Computed values

According to r²SCAN+rVV10, a surface Ti atom (bonded to 5 N, and to N of the adsorbate; 0.1 Å below the adsorbate-free surface's top heavy atom) beside intact adsorbed NF3 on pristine TiN(100) (surface coverage 0.86 nm⁻²) (remark: at best metastable, as a reacted form is lower) has a shortest bond length Ti-N of 2.04 Å, a longest bond length Ti-N of 2.13 Å and a bond length Ti-N (to the adsorbate) of 2.39 Å.